Simulation summary

Compound	Space group	System	Theory	Calculated bandgap energy [eV]
dipotassium trisulfide	Cmc2_1	-	revPBE	1.31
hafnium germanate	Cmmm	-	HSE06@PBE	3.19
intermetallic NiZnInBi (11-20) surface	P3m1	4.3 Å film	AM05	0.00
iron rhodium	-	(110) thin film, about 10 Å thick, with Al for the outermost Fe	LDA	0.00